Within DFT-PBEsol, Sc5In4Tl (space group P4/mmm) is found to have a density of states within about 0.2 eV of the Fermi level of 0.966 states/eV per atom.